Bi3SbTe6 [P21/m] by HSE06 hybrid DFT -> calculated electronic band gap 0.93 eV
tetragonal In2TeS2 [I4_1md] by HSEsol -> formation enthalpy -0.58 eV/atom
orthorhombic Sm2BaSe4 [Pnma] by HSE06 hybrid DFT (remark: 4f levels left out) -> calculated electronic band gap 2.07 eV
monoclinic CaNiS2O8 [C2/m] by r²SCAN+U -> largest atom-resolved magnetic moment 1.73 Bohr magnetons, magnetisation μ_0M 0.00 T, ferromagnetic stabilization energy relative to the lowest competing magnetic order -2 meV per magnetic atom